DFT results

| compound | space group | case | method | remark | isotropic ²⁷Al hyperfine coupling a [MHz] | axial ²⁷Al hyperfine coupling b (A∥ = a + 2b) [MHz] |
|---|---|---|---|---|---|---|
| wurtzite AlN | - | defect pair of an Al vacancy and a B-on-Al substitution, charge -1, spin 1, about C1 symmetry, nucleus: Al with 4 N at 1.87 to 1.93 Å, 3.02 Å from the atom with the most spin | PBEsol on HSE06 geometries | the isotropic part lacks core polarization | -10.3 | 0.40 |
| alpha-Al2O3 | R-3c | Ir on Al's site, charge -3, spin 1/2, about C1 symmetry, nucleus: Al with 6 O at 1.89 to 2.08 Å, 2.56 Å from the atom with the most spin | hybrid DFT (HSE06) | this charge is never the stable one; the isotropic part lacks core polarization | 27.8 | 4.34 |